Computed values

formula & symmetry & method & heat of formation [eV atom⁻¹] \\
\hline
Br1 Ga2 Sb1 & No. 8 & r²SCAN+D3(BJ) & -0.3 \\